Computed values

crystal	symmetry	case	functional	remark	result
monoclinic Zr2V2WRe	C2/m, #12	shear strain of +3% between the [010] and [100] directions	PET-OMAD-S (machine-learned potential)	-	E_strained − E_unstrained 2.189 meV atom⁻¹; shear stress τ 1.445 GPa
hexagonal BP	P-6m2, #187	(0001)-plane biaxial strain: -2%	DFT (LDA)	-	lowest q = 0 optical phonon frequency ν_opt (minus sign if imaginary) 40.85 cm^-1
monoclinic ordered Sn0.5Ge0.5O	Cm, #8	-	rev-vdW-DF2	-	hole conductivity effective mass (directional harmonic mean) 1.084 mₑ
PbAl2S4	Cccm	-	DFT-r2SCAN	doubtful	hole conductivity effective mass (directional harmonic mean) 0.695 mₑ
trigonal In2GaAs2Sb	P3m1, #156	shear strain of +1.8% between the [1-100] and [0001] directions	PET-OMAD-S (machine-learned potential)	-	E_strained − E_unstrained 0.557 meV atom⁻¹; shear stress τ 0.354 GPa
CoMn2O4	Fd-3m	-	WC	not the ground state; doubtful: it includes the strain energy of another functional's geometry	E_f -1.56 eV/atom
cubic antiperovskite Ni3ZnN	-	-	SCAN	-	E_f -0.17 eV/atom
InGa2N3	P3m1	+2.4% uniaxial strain along [1-100]	DFT-PBEsol	-	strain averaged over the two transverse directions -0.620 %